Simulation summary

r2SCAN+rVV10 gives Pm-3m BaMoO3(100) on R-3m TlSbTe2(10-14) a shortest distance across of 2.75 Å and an interface dipole of -1.00 eV.
r2SCAN+rVV10 predicts that Pm-3m YbHg(111) on P-3m1 MgAl2C2(0001) has a shortest distance across of 2.73 Å and an interface dipole of 0.41 eV.
r2SCAN+rVV10 predicts that Pnnm CuSe2(010) on a P-3m1 Sm2O2S(01-11) substrate has a shortest distance across of 2.73 Å and an interface dipole of 0.20 eV.
r2SCAN+rVV10 predicts that Im-3m V(110) on a R-3m BaNiF6(11-20) substrate has a shortest distance across of 1.85 Å and an interface dipole of -2.17 eV.
r2SCAN+rVV10 gives Pm-3m ScPt(110) on a C2/m In2Si2O7(110) substrate a shortest distance across of 1.97 Å and an interface dipole of -0.96 eV.
r2SCAN+rVV10 predicts that Fd-3m SrPd2(110) on Fm-3m Mg2Ge(110) has a shortest distance across of 2.39 Å and an interface dipole of -0.12 eV.
r2SCAN+rVV10 predicts that Pm-3m AuZn(111) on a R-3c Cr2O3(0001) substrate has a shortest distance across of 2.06 Å and an interface dipole of 0.90 eV.
r2SCAN+rVV10 predicts that Fm-3m LaSb(100) on a P42/mnm MnF2(110) substrate has a shortest distance across of 2.38 Å and an interface dipole of -0.65 eV.